First-principles data

Sr4InSn3 (Pmm2) was studied in r2SCAN, where its interband ε2 (0.5 eV) equals 6.0, its interband ε2 (0.75 eV) equals 6.5, its interband ε2 (1 eV) equals 8.5, its interband ε2 (1.25 eV) equals 8.4, its interband ε2 (1.5 eV) equals 11 and its interband ε2 (2 eV) equals 14.
Within r2SCAN, Zr6NbRh5 (Immm) is found to have a states at the Fermi level of 0.74 per eV per atom.
Within r2SCAN, ScHf4N5 (I4/m) is found to have a colour CIELAB (L*) of 97, a colour CIELAB (a*) of -3, a colour CIELAB (b*) of 10 and a colour CIELAB (C*) of 11.
Hf2Pd9Bi (P4/mmm) was studied in r2SCAN, where its resistivity times mean free path along worst axis equals 63.0 ×10⁻¹⁶ Ω m².
Within r2SCAN, Nb2AuN (Cmcm) is found to have an elastic constant (C44) of 81.8 GPa, an elastic constant (C55) of 76.9 GPa and an elastic constant (C66) of 44.8 GPa.
Within r2SCAN, NdCd (Pm-3m) is found to have a unscreened plasma energy of free electrons of 3.99 eV, a lowest plasmon of 8.72 eV, a plasmonic quality −ε1/ε2 at 633 nm of 0.11, a sunlight absorbed by an opaque piece of 45 %, a daylight through a 10 nm film of 29 % and a mean interband ε2 from 800 to 2500 nm of 26.
Within r2SCAN, Mg2IrAu (Fm-3m) is found to have a states at the Fermi level of 0.36 per eV per atom.
Within r2SCAN+rVV10, TeSe2 (P1) is found to have a nearest neighbours (Se–Se) of 2.38 Å and a nearest neighbours (Te–Se) of 2.56 Å.
Within r2SCAN, BaMg4Ag2 (R-3m) is found to have a colour CIELAB (L*) of 90, a colour CIELAB (a*) of -2, a colour CIELAB (b*) of 0.00 and a colour CIELAB (C*) of 2.
The 155Gd Mössbauer spectrum of NaGd(SeO4)2 (P-1) was studied in r2SCAN, where its isomer shift against a source in SmPd3 (Gd) equals 0.63 mm/s, its quadrupole coupling (Gd) equals 6.67 mm/s, its field gradient Vzz (Gd) equals 15.2 ×10²¹ V/m² and its field gradient's asymmetry (Gd) equals 0.65.
Ir2AgZn3 (Cmmm) was studied in r2SCAN, where its bulk modulus equals 183 GPa.
Within HSE06, NaSeO2 (P2/c) is found to have a calculated least direct gap of 2.68 eV and a calculated band gap with spin-orbit coupling of 2.68 eV.